First-principles data

When Zn<sub>Pd</sub> in La<sub>2</sub>CoPdC in P4/mmm, No. 123 (1 in 6) is calculated with AM05 (remark: doubtful: it includes the strain energy of another functional's geometry), the substitution energy is 0.80 eV.

We ran r²SCAN on HfPdSi in P-62m, No. 189 and found that its formation energy per atom is -0.93 eV/atom.

We ran r²SCAN on Zn<sub>Al</sub> (8-fold site) in RuRh<sub>2</sub>Al<sub>3</sub> in P4/mmm, No. 123 (1 in 12) and found that its a is 2.976 Å, its c-axis lattice parameter is 8.945 Å, its average nearest-neighbor distance at the 8-coordinate dopant site is 2.589 Å and its lattice volume change on a per-atom basis is 0.005 %.

We ran GGA-PBEsol on a MnFe<sub>7</sub>(100) slab in Cmmm, No. 65 (4.2 Å film) (remark: doubtful) and found that its density of states N(E) averaged over approximately E<sub>F</sub> ± 0.2 eV is 1.168 states/eV per atom, its near-E<sub>F</sub> spin polarization is -45.53 % and its max. atomic spin moment m<sub>s</sub> is 3.618 μB.

We ran GAM on a (001) film of NiPt (about 8 Å thick) and found that its density of states N(E) averaged over approximately E<sub>F</sub> ± 0.2 eV is 1.550 states/eV per atom, its near-E<sub>F</sub> spin polarization is -75.17 % and its max. atomic spin moment m<sub>s</sub> is 0.878 μB.

We ran r2SCAN+SOC on a fcc palladium(311) slab (10.5 Å film) (remark: doubtful: it includes the strain energy of another functional's geometry) and found that its E<sub>surf</sub> is 1.81 J m⁻². In the lab, Pd (fcc, Fm-3m) shows a mean surface energy of 2.1 J/m².

When Pb<sub>6</sub>TeSe<sub>3</sub>Br<sub>4</sub> in P1, No. 1 is calculated with evGW@r2SCAN, the calculated band-gap energy is 1.72 eV.

We ran HSE12 on a Ba<sub>2</sub>GeNAs(010) slab in P2<sub>1</sub>/m, No. 11 (10.4 Å film) and found that its calculated band-gap energy is 0.86 eV.

When Li<sub>2</sub>PdSb in F-43m, No. 216 is calculated with r2SCAN+SOC, the density of states N(E) averaged over approximately E<sub>F</sub> ± 0.4 eV is 0.300 states/eV per atom.

We ran optB86b-vdW on BaCa<sub>6</sub> in R-3, No. 148 (remark: doubtful: it includes the strain energy of another functional's geometry) and found that its formation energy per atom is 0.02 eV/atom.

When a (001)-oriented slab of KNaZnSe<sub>2</sub> (about 8 Å thick (on the ordered crystal's own axes), with Te for the outermost Se) is calculated with HSE, the IP is 5.28 eV.

We ran HSE on a Zr<sub>3</sub>O<sub>2</sub>(10-11) slab in R-3c, No. 167 (6.9 Å film) (remark: doubtful: it includes the strain energy of another functional's geometry) and found that its E<sub>surf</sub> is 1.76 J m⁻².

When a (110)-oriented slab of Ir<sub>4</sub>Zn<sub>5</sub> (about 11 Å thick ({100} on the underlying cubic axes), with Li for the outermost Zn) is calculated with GGA-PBEsol, the density of states N(E) averaged over approximately E<sub>F</sub> ± 0.2 eV is 1.042 states/eV per atom.

We ran BEEF-vdW on a Co<sub>4</sub>PdAl<sub>5</sub>(101) slab in P4/mmm, No. 123 (11.0 Å film) (remark: doubtful: it includes the strain energy of another functional's geometry) and found that its E<sub>surf</sub> is 2.51 J m⁻².

When Rh<sub>3</sub>Zn<sub>2</sub>Al in Cmmm, No. 65 is calculated with GGA-PBEsol, the lowest ω<sub>opt</sub>(Γ) (< 0 if imaginary) is 87.72 cm-1.

When Mn<sub>3</sub>Co<sub>2</sub>Pt<sub>3</sub>Ni<sub>4</sub> in P4mm, No. 99 is calculated with vdW-DF (remark: doubtful: it includes the strain energy of another functional's geometry), the formation energy per atom is -0.14 eV/atom.